{"formula": "SnPbMgSe3", "sg": "#156", "case": "keeping the MgPbSnS3 lattice", "xc": "r²SCAN", "DOS within ~0.2 eV of EF [states/eV per atom]": 0.034, "polycrystalline shear modulus in the Voigt-Reuss-Hill approximation [GPa]": 37.60, "modulus of elasticity (Hill average) [GPa]": 99.06, "c11 [GPa]": 133.6, "c12 [GPa]": 56.50, "c13 [GPa]": 77.35}
{"formula": "elemental iron", "sg": "#225", "case": "+0.5% uniaxial strain parallel to [111]", "xc": "PBEsol+SOC", "DOS within ~0.2 eV of EF [states/eV per atom]": 1.647, "maximum on-site orbital magnetic moment (absolute value) [μ_B]": 0.010}
{"formula": "NbSi2O6", "sg": "P-31m", "case": "-0.75% uniaxial strain along [0001]", "xc": "BLYP", "DOS within ~0.2 eV of EF [states/eV per atom]": 0.610}
{"formula": "Ni3ZrGe2Si2", "sg": "#6", "xc": "AM05", "DOS within ~0.2 eV of EF [states/eV per atom]": 0.394}
{"formula": "Sn2Cu3Pd4", "sg": "#12", "case": "+2% biaxial strain parallel to (100), zero out-of-plane strain", "xc": "r²SCAN", "DOS within ~0.2 eV of EF [states/eV per atom]": 0.281, "mean in-plane normal stress in the tension-positive convention [GPa]": 6.168}
{"formula": "Fe2SmC2", "sg": "#139", "xc": "v2-sregTM", "DOS within ~0.2 eV of EF [states/eV per atom]": 1.121, "electron spin polarization in an energy window around EF [%]": 55.96, "maximum local spin moment [μ_B]": 5.324}
{"formula": "FeMn5", "sg": "#8", "case": "+1.6% biaxial strain parallel to (100), zero out-of-plane strain", "xc": "GGA-PBEsol", "DOS within ~0.2 eV of EF [states/eV per atom]": 1.261, "strain energy per atom [meV per atom]": 11.58, "mean in-plane normal stress in the tension-positive convention [GPa]": 10.74}
{"formula": "InPd2Y2", "sg": "#127", "xc": "r2SCAN+SOC", "DOS within ~0.2 eV of EF [states/eV per atom]": 0.469}
{"formula": "Mo2HfSe2Te4", "sg": "#156", "case": "keeping the TiMo2Se2Te4 lattice", "xc": "HSE", "DOS within ~0.2 eV of EF [states/eV per atom]": 0.124}
{"formula": "carborundum", "sg": "#115", "case": "biaxially strained by +1% in the (001) plane", "xc": "M06-SX", "DOS within ~0.2 eV of EF [states/eV per atom]": 0.169}
{"formula": "iron digermanide", "sg": "#140", "case": "+3% uniaxial strain parallel to [100]", "xc": "rVV10", "remark": "doubtful: the average over energy may be far from the value at the Fermi level itself, and can even change the other way", "DOS within ~0.2 eV of EF [states/eV per atom]": 0.485}
{"formula": "Pd2HfSe6", "sg": "#12", "case": "biaxially strained by -2% in the (010) plane", "xc": "r2SCAN-L", "DOS within ~0.2 eV of EF [states/eV per atom]": 0.138}